Simulation summary

Compound & Symmetry & Case & Method & Remark & Result \\
\hline
ZnO & P42/mnm & (110) surface, 13.7 Å film & DFT (PBEsol) & - & surface energy 1.02 J/m2 \\
BiIr2NbS8 & - & sheet & DFT (LDA) & doubtful & ionization energy 6.00 eV \\
ordered Sn$_{0.5}$Ge$_{0.5}$S$_{0.5}$Se$_{0.5}$ (11$\bar{2}$0) surface & R3m, rhombohedral & thickness t = 6.0 Å & DFT (r2SCAN) & - & surface energy 0.32 J/m2 \\
KLiTe & P4/nmm & Cd substituting for Li, under +1.5% of biaxial strain in the (001) plane, 1 in 8 & SevenNet-l3i5 (machine-learned potential) & - & substitution energy 0.98 eV \\